Compound; Space group; Theory; Remark; Formation energy per atom [eV atom⁻¹]
trigonal W2S3Se; P3m1; DFT (LDA); doubtful: it includes the strain energy of another functional's geometry; -0.92
rhombohedral TiV; R-3m; DFT-PBE; -; 0.19
monoclinic WMo3Se2Te6; Pm; rev-vdW-DF2; -; -0.30
KBiZr2O6; Amm2; SevenNet-l3i5+D3(BJ) (machine-learned potential); -; -2.63
orthorhombic Sc2PbSnO6; Pmm2; SevenNet-l3i5 (machine-learned potential); -; -2.00
Fe8Ni8Ga6Si7; Fm-3m; DFT-PBE; -; -0.28
monoclinic IrNiGeSi; Pm; DFT-PBE; -; -0.41
W4S7Se; Pm; PBE+D3(BJ); -; -0.90
rhombohedral Ga2NP; R3m; MACE-MPA-0+D3(BJ) (machine-learned potential); -; -0.29
orthorhombic BaAl2TiO6; Imm2; DFT-PBE; -; -2.75
rhombohedral InBiNi2O6; R3; DFT-PBEsol; -; -1.07
tetragonal PbSb2Nb2O9; I4/mmm; DFT (LDA); doubtful: it includes the strain energy of another functional's geometry; -2.35